At the r2SCAN level, the monoclinic BaScCuTe3(010) surface [P21/m, monoclinic] (film 8.5 angstroms in thickness) shows a calculated band gap of 1.56 eV.
According to HSE06, a barium-on-rubidium substitution (Ba_Rb) (10-fold site) in rhombohedral ordered Rb2S0.5Se0.5 [R-3m, rhombohedral] (1 out of 16) has a largest spin moment on one atom of 0.045 μB.
At the PET-MAD-S 1.6 (machine-learned potential) level, monoclinic Ba2H2BrCl3 [Pm, monoclinic] shows an energy of formation of -2.15 eV/atom.
At the HSE06+D3 level, monoclinic CuAgC8N6 [Cm, monoclinic] shows an energy of mixing from AgC4N3 and CuC4N3 in the Ima2 structure of -1.160 meV/atom.
According to HSEsol, the rhombohedral RbLaSe2(11-20) surface [R-3m, rhombohedral] (film 8.8 angstroms in thickness) has a calculated band gap of 3.03 eV.
At the HSE06 level, a hafnium-on-lead substitution (Hf_Pb) in tetragonal PbTiO3 [P4mm, tetragonal] (1 out of 8) shows a calculated widest gap near the Fermi level of 3.257 eV and a calculated gap between filled and empty levels of 0.035 eV.
According to HSE06, GeCr2VSeS5 [P1] has a calculated band gap of 0.00 eV.
According to HSE06, a neutral Ca-on-La antisite (site 1 of 2) in CaLa2Se4 [P2/m] (28-atom cell, from the pure elements) (remark: doubtful: it includes the strain energy of another functional's geometry) has a defect formation energy of 2.50 eV.
According to r2SCAN, rhombohedral HfZr3NbN5 [R3m, rhombohedral] has a lattice constant a of 3.211 Å and a lattice constant c of 39.26 Å.
According to HSE06, a neutral Sn vacancy in Ba3Au9Sn2 [C2/m] (28-atom cell) has a density of states within about 0.4 eV of the Fermi level of 0.320 states/eV per atom.
At the r2SCAN+rVV10 level, the neutral germanium vacancy (V_Ge) (site 2 of 4) in monoclinic Co3NiGe8 [C2, monoclinic] (supercell size: 36 atoms, reference: pure elements) shows a defect formation energy of 1.63 eV.
According to r2SCAN, monoclinic K2CdGeSe3S [Cm, monoclinic] has an energy of mixing from K2CdGeSe4 and K2CdGeS4 in the I-42m structure of 3.199 meV/atom.
At the HSE06 level, Nb substituting for Ga in chalcopyrite CuGaSe2 [I-42d] (1 in 10) (remark: doubtful: it includes the strain energy of another functional's geometry) shows a substitution energy of 0.96 eV.
At the r2SCAN level, the rhombohedral PdNiF2(11-20) surface [R-3m, rhombohedral] (film 7.1 angstroms in thickness) (remark: doubtful: it includes the strain energy of another functional's geometry) shows a surface energy of 0.74 J/m2.
At the PBEsol level, neutral antisite thallium on the silver sublattice (Tl_Ag) in monoclinic AgTl3Te2 [P21/c, monoclinic] (supercell size: 24 atoms, reference: pure elements) shows a defect formation energy of 0.29 eV.
According to PBEsol, an antimony-on-tin substitution (Sb_Sn) in orthorhombic La5AuSn2 [Pbam, orthorhombic] (1 out of 8) has a density of states within about 0.4 eV of the Fermi level of 1.053 states/eV per atom.